First-principles data

At the MS-B86bl level, YHfCu2 in P4/mmm shows an E_f of -0.17 eV atom⁻¹. According to PBEsol, ScGaAl2N4 in Cmmm has an E_f of -1.17 eV atom⁻¹. According to r2SCAN, Hg5SSe4 in #160 has an E_f of -0.24 eV atom⁻¹. According to SCAN, GaAlSb2 in #11 (remark: doubtful: it includes the strain energy of another functional's geometry) has an E_f of -0.07 eV atom⁻¹. At the HSE06+D3(BJ) level, GaBr2 (gallium(II) bromide) in #12 shows an E_f of -1.02 eV atom⁻¹. According to LDA, Ti3WNi2 in P4/mmm (remark: doubtful: it includes the strain energy of another functional's geometry) has an E_f of -0.26 eV atom⁻¹. According to r2SCAN+SOC, GaGe2P in #122 (remark: doubtful: it includes the strain energy of another functional's geometry) has an E_f of -0.07 eV atom⁻¹. According to MS-B86bl, Zr3Cu4Ge2 in #189 has an E_f of -0.55 eV atom⁻¹. According to PET-MAD-S 1.6 (machine-learned potential), Cs2AuAs in Cmcm has an E_f of -0.61 eV atom⁻¹. At the HSE06 level, Ba2LuTaO6 (barium lutetium tantalate) in #225 shows an E_f of -3.29 eV atom⁻¹. According to LDA, Sn3N4 (tin(IV) nitride) in #62 (remark: doubtful: it includes the strain energy of another functional's geometry) has an E_f of -0.01 eV atom⁻¹. At the PET-OMat-S (machine-learned potential) level, V6Ga2C in #71 shows an E_f of -0.29 eV atom⁻¹. At the PBEsol level, BaNaMg2In2 in P-3m1 shows an E_f of -0.20 eV atom⁻¹. According to PBEsol, ZrNbAlC in #164 has an E_f of -0.64 eV atom⁻¹. At the r2SCAN+SOC level, HfZrCGe in #187 shows an E_f of -0.93 eV atom⁻¹. According to PET-MAD-S 1.6 (machine-learned potential), Sc2NbZn in #123 has an E_f of -0.10 eV atom⁻¹. At the AM05 level, Ba2SrCaS4 in #10 shows an E_f of -2.04 eV atom⁻¹. At the AM05 level, BaSr2MgAg2 in #107 (remark: doubtful: it includes the strain energy of another functional's geometry) shows an E_f of -0.12 eV atom⁻¹. At the r2SCAN level, ScAlWO6 in P-31c shows an E_f of -3.00 eV atom⁻¹. At the PET-OMAD-S (machine-learned potential) level, SnGeSi4 in #44 shows an E_f of 0.08 eV atom⁻¹. According to PBEsol, MgCd2S3 in #156 has an E_f of -0.90 eV atom⁻¹. According to r2SCAN+SOC, Nb3Ru4Ag in #139 has an E_f of -0.19 eV atom⁻¹. At the rVV10 level, BSeF in Amm2 shows an E_f of -1.24 eV atom⁻¹. At the r2SCAN+D3(BJ) level, ZrPtSe2Te2 in #156 shows an E_f of -0.86 eV atom⁻¹.